Computed values

We ran r²SCAN+rVV10 on In₂Mg₃S₆ [R3] and found that its distance to the next valence band is 0.40 eV.
We ran r2SCAN on MgPa₂S₅ [Pbam] and found that its distance to the next valence band of its spin is 0.11 eV.
We ran r2SCAN on AuCa₃Ge₂Sn₃ [P6̄2m] and found that its unscreened plasma energy of free electrons is 4.58 eV, its least unscreened plasma energy over polarisations is 4.08 eV, its lowest plasmon is 12.91 eV, its plasmonic quality −ε1/ε2 at 633 nm is 0.13, its sunlight absorbed by an opaque piece is 40 % and its daylight through a 10 nm film is 22 %.
We ran r2SCAN on AlCuNa₂P₂ [Ibam] and found that its nearest neighbours (Al–P) is 2.40 Å, its nearest neighbours (Cu–P) is 2.48 Å and its nearest neighbours (Na–P) is 2.88 Å.
When CaO₆SrTiZr [F4̄3m] is calculated with r2SCAN, the gap slope with pressure is 15.2 meV/GPa, the calculated gap slope with log volume is -2.73 eV, the calculated least direct gap slope with log volume is -2.73 eV and the hydrostatic bulk modulus is 179 GPa.
When C10H10AuCl5N2 [Ibam] is calculated with r²SCAN+rVV10, the electron mass (along b) is 0.92 m_e and the electron mass (along a) is 2.6 m_e.
We ran r2SCAN on Au₆HfTi₂ [C2/m] and found that its volume is 18 Å³ per atom.
We ran r2SCAN on B₆Nb₂Ta [P6/mmm] and found that its absorption of a small sphere in water (400 to 700 nm) is 20 μm²/μm³ and its absorption of a small sphere in water (700 to 1350 nm) is 2.7 μm²/μm³.
When AlCo₆Ti [P4/mmm] is calculated with r2SCAN, the volume is 12 Å³ per atom.
We ran r²SCAN+U+rVV10 shifted to the HSE06 gap on Ba₂Cl₈CrK [P1̄] and found that its refractive index at 589 nm (at 29° from b) is 1.80, its refractive index at 589 nm (at 27° from a) is 1.84 and its refractive index at 589 nm (at 24° from c) is 1.85.
We ran r2SCAN on Hf₃N₈TaTi₄ [R3̄m] and found that its formation energy is -1.8 eV per atom.
When AlF₄H₄N [P4₂/mbc] is calculated with r²SCAN+rVV10, the quadrupole coupling size (H) is 0.196 MHz, the highest NQR line (H) is 0.148 MHz, the field gradient Vzz (Al) is -1.96 ×10²¹ V/m², the field gradient's asymmetry (Al) is 0.03, the quadrupole coupling size (Al) is 6.94 MHz and the highest NQR line (Al) is 2.08 MHz.
We ran r2SCAN on Mn₂Ni₃Si [P6₃/mmc] and found that its electrons per atom (filled shells, Mn 3d) is 5.5, its band centre from the Fermi level (filled shells, Mn 3d) is -3.11 eV, its electrons per atom (filled shells, Ni 3d) is 8.9, its band centre from the Fermi level (filled shells, Ni 3d) is -2.21 eV, its electrons per atom (filled shells, Si 3p) is 3.3 and its band centre from the Fermi level (filled shells, Si 3p) is -4.57 eV.
We ran r2SCAN on AgAl₂Ga₂Y [P3̄m1] and found that its reflectance (450 nm) is 57 %, its reflectance (550 nm) is 60 %, its reflectance (633 nm) is 60 % and its reflectance (650 nm) is 60 %.
When Mo2Mn4Al3C3 [C2/c] is calculated with r2SCAN, the nearest neighbours (Mn–C) is 2.00 Å, the nearest neighbours (Mo–C) is 2.07 Å and the nearest neighbours (Mn–Al) is 2.64 Å.
When C6H14Mo2N2O8S4Zn [P21] is calculated with r²SCAN+rVV10, the electrons per atom (filled shells, N 2p) is 3.9, the band centre from the valence band top (filled shells, N 2p) is -5.70 eV, the electrons per atom (filled shells, H 1s) is 0.5, the band centre from the valence band top (filled shells, H 1s) is -6.46 eV, the electrons per atom (filled shells, Zn 3d) is 10 and the band centre from the valence band top (filled shells, Zn 3d) is -5.48 eV.